DFT results

Q: What does PBEsol ΔSCF on r2SCAN+rVV10 geometries give for a Cl atom (in a molecule with no bond to the surface; bonded to 3 F) of intact adsorbed ClF3 on am-SiO2 with a surface OH concentration of 4.1 per nm² (coverage 0.69 per nm²) (remark: not checked against measurements; one small patch, and a learned potential made the glass; the surface is metastable, as it has a lower form; less sure, as electrons probably drifted into a level that the hole pulls down; a charge-transfer final state, so the main line may lie higher)?
A: The Cl 2p3/2 CLS relative to Cl coordinated to 3 F in an isolated ClF3 molecule is -1.70 eV.

Task: estimate the scalar-relativistic CCSD(T) result for an isolated system of one neutral neon atom and one neutral sodium atom (lowest electronic state found, spin-unrestricted) (remark: unlike r2SCAN's).
Answer: N↑ − N↓ at 0.1 Å separation 1, N↑ − N↓ at 0.45 Å separation 1 and N↑ − N↓ at 0.5 Å separation 1